r²SCAN run on amorphous InGaZnO4 quenched at 3 K/ps, O atom (neighbours Ga at 1.85 Å (which has 4 O), Ga at 1.88 Å (5 O), Zn at 1.94 Å (4 O)), defect-free quenched configuration #1 (remark: not checked against measurements; a learned potential made the glass) finished: initial-state O 1s core-level shift (CLS) from the mean O binding energy in the defect-free film = 0.39 eV